DFT results

With r²SCAN, we obtain for CaPd8Pt4 (space group #139) a DOS at the Fermi level (SOC included) of 1.03 per eV per atom.
With r²SCAN, we obtain for Ba5Au3 (space group #193) a DOS at the Fermi level (SOC included) of 0.78 per eV per atom.
Calculations on TmTe3 (space group #63) with r²SCAN+rVV10 yield a DOS at the Fermi level (SOC included) of 0.23 per eV per atom.
With r²SCAN, we obtain for Mg2RhTe (space group #63) a DOS at the Fermi level (SOC included) of 0.26 per eV per atom.
With r²SCAN+U+rVV10, we obtain for Hg2V3Cl8 (space group C2/m) a DOS at the Fermi level (SOC included) of 0.45 per eV per atom.
Calculations on Ti12Zn3Sb (space group #47) with r²SCAN yield a DOS at the Fermi level (SOC included) of 0.73 per eV per atom.
With r²SCAN, we obtain for CeNiNpS4 (space group #11) a DOS at the Fermi level (SOC included) of 0.37 per eV per atom.
Calculations on SrCaPt2Zn2 (space group #164) with r²SCAN yield a DOS at the Fermi level (SOC included) of 0.36 per eV per atom.
With r²SCAN, we obtain for Pd14AgSb (space group #123) a DOS at the Fermi level (SOC included) of 1.14 per eV per atom.
Calculations on Mg2Rh5PtB2 (space group #127) with r²SCAN yield a DOS at the Fermi level (SOC included) of 0.69 per eV per atom and a binding energy per atom relative to free atoms (SOC included) of 5.21 eV per atom.
Calculations on Ta3W5 (space group #229) with r²SCAN yield a DOS at the Fermi level (SOC included) of 0.44 per eV per atom and a binding energy per atom relative to free atoms (SOC included) of 7.67 eV per atom.
With r²SCAN, we obtain for Y2C2Te (space group #15) a DOS at the Fermi level (SOC included) of 0.20 per eV per atom.
With r²SCAN+U+rVV10, we obtain for MnOAt2 (space group C2/m) a DOS at the Fermi level (SOC included) of 0.29 per eV per atom.
Calculations on PdSnBi (space group #216) with r²SCAN+rVV10 yield a DOS at the Fermi level (SOC included) of 0.61 per eV per atom.
Calculations on K3Pb2NpTe6 (space group #12) with r²SCAN+rVV10 yield a DOS at the Fermi level (SOC included) of 0.44 per eV per atom.
Calculations on MnInZrTe3 (space group #63) with r²SCAN+rVV10 yield a DOS at the Fermi level (SOC included) of 0.39 per eV per atom.
Calculations on PdPt3Ge4 (space group Pm) with r²SCAN yield a DOS at the Fermi level (SOC included) of 0.26 per eV per atom.
With r²SCAN, we obtain for Ca4AuInN2 (space group Amm2) a DOS at the Fermi level (SOC included) of 0.21 per eV per atom.
Calculations on La2Au6In (space group #164) with r²SCAN yield a DOS at the Fermi level (SOC included) of 0.46 per eV per atom.
Calculations on Ca2Pd3Au4 (space group Fmmm) with r²SCAN yield a DOS at the Fermi level (SOC included) of 0.29 per eV per atom.
Calculations on MgPt2Zn (space group #65) with r²SCAN yield a DOS at the Fermi level (SOC included) of 0.21 per eV per atom and a binding energy per atom relative to free atoms (SOC included) of 4.10 eV per atom.
With r²SCAN+rVV10, we obtain for La6Au2NS (space group #14) a DOS at the Fermi level (SOC included) of 0.78 per eV per atom.
With r²SCAN, we obtain for AgAuSe (space group #12) a DOS at the Fermi level (SOC included) of 0.07 per eV per atom.
With r²SCAN, we obtain for MnPd7Sb2Te2 (space group #139) a DOS at the Fermi level (SOC included) of 0.40 per eV per atom.
With r²SCAN+rVV10, we obtain for Ba2HfAs3 (space group #63) a DOS at the Fermi level (SOC included) of 0.17 per eV per atom.
Calculations on Ca3AgSn3 (space group #12) with r²SCAN yield a DOS at the Fermi level (SOC included) of 0.24 per eV per atom.
Calculations on Ca3Pt3Ge (space group #12) with r²SCAN yield a DOS at the Fermi level (SOC included) of 0.42 per eV per atom.
Calculations on Hf2GeSb (space group #160) with r²SCAN yield a DOS at the Fermi level (SOC included) of 0.51 per eV per atom.
Calculations on Ni5Ir4Ga4 (space group I4/m) with r²SCAN yield a DOS at the Fermi level (SOC included) of 0.62 per eV per atom.
Calculations on Ba8RhAu2Sn (space group #10) with r²SCAN yield a DOS at the Fermi level (SOC included) of 0.84 per eV per atom.
With r²SCAN, we obtain for Ba2PtSn (space group #11) a DOS at the Fermi level (SOC included) of 0.11 per eV per atom.
Calculations on YAgAu3 (space group #11) with r²SCAN yield a DOS at the Fermi level (SOC included) of 0.32 per eV per atom.